First-principles data

At the DFT-r2SCAN level, CuAu-ordered copper indium diselenide shows a density of 5.69 g/cm³, an energy above competing phases of -34 meV/atom and a cohesive energy of 3.40 eV/atom. As measured, CuInSe2 (I-42d) has a density of 5.75 g/cm³ and a cohesive energy of 3.239 eV per atom (mass spectrometry).
At the r2SCAN with independent particles and HSE06's gap, where absorption reaches 1 per μm level, the neodymium palladium oxide Nd2PdO4 in Cmce (gap: HSE06, wavelength: 589, thickness: 500) (remark: by direct transitions alone, 0.81 eV above the indirect gap) shows a photon energy at which absorption reaches 1 per μm of 2.34 eV.
According to DFT-r2SCAN, the zirconium manganese germanide ZrMn6Ge6 in P6/mmm has a bulk modulus of 145 GPa.
At the DFT-r2SCAN level, the Na-Ba-Rh compound Na3Ba9Rh2 in P-3m1 shows a density of 3.46 g/cm³, an energy above competing phases of -7 meV/atom, a cohesive energy of 2.48 eV/atom and a states at Fermi level of 0.64 per eV per atom.
At the DFT-r2SCAN level, GdCu2 in Imma shows a density of 8.78 g/cm³, an energy above competing phases of -14 meV/atom, a cohesive energy of 4.14 eV/atom and a states at Fermi level of 0.59 per eV per atom.
According to DFT-PBEsol, N8SiTi7 in Fm-3m has a bulk modulus of 292 GPa.
At the DFT-r2SCAN level, O16SiTi7 in Pc shows a net magnetic moment of 0.00 μB/atom.
According to the study of adsorption in HSE06+D4 (starting from r2SCAN's structures), the (11-2) surface of Y5Ru2O12 in C2/m has an adsorption energy of OH by HSE06+D4 of 0.65 eV.
At the a hydrogen-like model (on r2SCAN's band mass) level, the carbon interstitial in alpha-PbO2-type tin dioxide in Pbcn (remark: a hydrogen-like estimate) shows a defect's donor level, below the conduction-band bottom of 0.02 eV.
According to DFT-r2SCAN, Ca16CuO32Si7 in P1 has a bulk modulus of 107 GPa.
According to r2SCAN+rVV10, a (201)-oriented surface of olivine-type Er2S4Zn has a surface energy of 0.90 J/m2.
According to DFT-HSE06, strontium zirconate in Pnma has a calculated least direct gap of 5.36 eV, a calculated band gap with spin-orbit coupling of 5.33 eV, a density of 5.46 g/cm³ and an energy above competing phases of -35 meV/atom. Experiment gives it a density of 5.48 g/cm³.
At the r2SCAN+rVV10 level, the sodium barium oxide NaBa2O in Cmme shows a formation energy of -1.43 eV/atom.
At the r2SCAN+rVV10 level, a (101)-oriented surface of zinc beryllium sulfide Zn4BeS5 in I-4m2 shows a surface energy of 0.81 J/m2.
At the DFT-HSE06 level, Bi3InO7 in C2221 shows a formation energy of -1.01 eV/atom.
According to DFT-HSE06, La17LuSc6O36 in P1 has a volume of 16.2 Å³/atom.